Calculated properties

Li2EuAlO4 [I-42m]
functional: DFT-r2SCAN
formation energy per atom: -2.79 eV/atom

Na2SiSe3 [C2/m]
functional: DFT-r2SCAN
formation energy per atom: -0.84 eV/atom

BaGe6Ir2K [P4mm]
functional: DFT-r2SCAN
formation energy per atom: -0.36 eV/atom

Mg2Sn [I4/mmm]
functional: DFT-PBE
formation energy per atom: -0.06 eV/atom
experiment: Mg2Sn (Fm-3m): formation enthalpy = -76.57 kJ/mol, or -0.2645 eV/atom

F5O3TaZn3 [Pmm2]
functional: DFT-r2SCAN
formation energy per atom: -2.66 eV/atom

Ge2AsS2 [R3m]
functional: DFT-PBE
formation energy per atom: -0.17 eV/atom

Mn(SO4)F [C2/c]
functional: DFT-r2SCAN
formation energy per atom: -1.85 eV/atom

La3SbTe3 [C2]
functional: r2SCAN+rVV10
formation energy per atom: -1.80 eV/atom

Ba2NiO6Rh [R-3m]
functional: r2SCAN+U
formation energy per atom: -1.91 eV/atom

Ga3Mg [Pm-3m]
functional: DFT-PBE
formation energy per atom: -0.09 eV/atom

F6FeMn2 [Pnnm]
functional: r2SCAN+U
formation energy per atom: -2.81 eV/atom

Li6NI2Br [Fm-3m]
functional: DFT-r2SCAN
formation energy per atom: -1.08 eV/atom